DFT results

[r²SCAN] ScAg8 (I4/mmm): mean Bader basin volume V_Bader of Sc = 11.2 Å^3, mean Bader basin volume V_Bader of Ag = 18.5 Å^3